[HSE06 hybrid DFT] wurtzite GaN [P63mc], interstitial W, charge +3, spin 1/2, about Cs symmetry, nucleus: Ga with 4 N at 1.91 to 2.02 Å, 2.91 Å from the atom with the most spin: quadrupole coupling eQVzz/h of ⁶⁹Ga = 25.2 MHz, field-gradient asymmetry η = 0.72, net spin on the atom (in its Voronoi cell) = 0.006 electrons, net s spin on the atom (in its PAW sphere) = 0.001 electrons, net d spin on the atom (in its PAW sphere) = 0.001 electrons